Sn$_{2}$ZrS$_{3}$Se$_{3}$ [P3m1, no. 156] (pressurized to 2 GPa) was studied in optPBE-vdW, where its atomic volume equals 24.1 Å^3/atom. SrV2O6 [C2/m] (at 6 GPa) was studied in DFT (PBEsol), where its frequency of the lowest Γ-point optical mode (negative values denote imaginary frequencies) equals 107.0 cm^-1, its ε$_{∞}$ (isotropic average) equals 5.371 and its static refractive index n(0) averaged over directions equals 2.317. SnFe$_{3}$Ge$_{2}$ [P6/mmm, no. 191] was studied in PBEsol+DMFT, where its maximum dynamically screened moment of a d shell in the paramagnetic state equals 1.200 μB, its largest unscreened (instantaneous) d-shell local moment equals 2.019 μB and its quasi-particle mass in units of the bare band mass equals 2.888. Hf$_{2}$TiN [Cmmm, no. 65] was studied in LDA (VWN), where its computed band gap E$_{g}$ equals 0.00 eV. Within r2SCAN+D3(BJ), 3R-NbSe$_{2}$ (-1% (0001) biaxial strain) is found to have a frequency of the lowest Γ-point optical mode (negative values denote imaginary frequencies) of 136.3 cm^-1. Within MACE-MPA-0 (machine-learned potential), TiPt5P [P4/mmm] (+2.25% shear strain between [110] and [001]) is found to have a frequency of the lowest Γ-point optical mode (negative values denote imaginary frequencies) of 71.04 cm^-1. MgSiPSb [Cc] was studied in DFT (r2SCAN), where its Γ-point frequency of the computational cell's topmost phonon branch equals 457.6 cm^-1. Within hybrid DFT (HSE06), ordered Hg$_{0.6}$Zn$_{0.4}$Te [I$\bar{4}$m2, no. 119] is found to have a computed direct gap E$_{g}$,dir of 0.657 eV and a directionally averaged hole effective mass (harmonic mean) of 0.116 m_0. In the lab, ZnN6 (phase not stated) shows a formation enthalpy of 0.322 eV/atom (298.15 K). ZnN$_{6}$ [C2, no. 5] was studied in DFT (PBEsol) (remark: doubtful: two programs disagree under PBEsol), where its formation enthalpy equals 0.32 eV per atom. Pb2CdSe2Te [Cm] was studied in DFT (LDA), where its atomic volume equals 26.9 Å^3/atom. Ba2ScAgO4 [P4/mmm] was studied in DFT (PBEsol), where its atomic volume equals 17.5 Å^3/atom. MoIr$_{2}$Si$_{2}$ [P$\bar{3}$m1, no. 164] was studied in vdW-DF-cx, where its density of states within about 0.2 eV of the Fermi energy equals 0.798 states/eV per atom.